With ωB97M(2) with measured sublimation enthalpies, we obtain for the reaction Ru(CH2CHCHCH2)(PhEt)(g) + 9 H2(g) → Ru(s) + 7/2 C2H4(g) + 5 CH4(g) (PhEt: ethylbenzene) (remark: the same calculation in ωB97M-V missed its lab check) a ΔH_298K for the reaction of -3.80 eV.